Calculations on the reaction O-H* + Si2Cl6 + NH3 → O-Si(SiCl3)Cl2* + NH3·HCl (first ligand exchange; SiCl3 = trichlorosilyl) on α-cristobalite SiO2(101) surface with 4.9 single silanol groups/nm² (A_cell = 1.63 nm²) with r²SCAN+rVV10 yield a highest occupied orbital energy E_HOMO of the unreacted slab (vacuum level at zero) of -8.31 eV and a position of the initial slab's lowest empty electronic state relative to E_vac of -1.60 eV.